First-principles data

hybrid DFT (HSE06) predicts that Ba2PrInSe5 [Cmc21] (remark: without spin-orbit coupling) has an assured electron complexity factor (HSE06) of 1, an assured m*$_{DOS}$,e (HSE06) of 0.26 m_e and a HSE06 minimum same-k energy spacing from the lowest conduction band to the next near the conduction band minimum (up to 5 eV) of 0.50 eV.